Calculations on NaBaScSi2O7 [P21/m] with r2SCAN+SOC yield a VB spin splitting of 0.00 meV, a VB spin-splitting coefficient α of 0.00 eV Å, a spin-orbit-induced spin splitting in the conduction band of 0.00 meV and a conduction-band spin-splitting coefficient α of 0.00 eV Å.
With r2SCAN+SOC, we obtain for Mg3Se2S [Immm] a VB spin splitting of 0.00 meV, a VB spin-splitting coefficient α of 0.00 eV Å, a spin-orbit-induced spin splitting in the conduction band of 0.00 meV and a conduction-band spin-splitting coefficient α of 0.00 eV Å.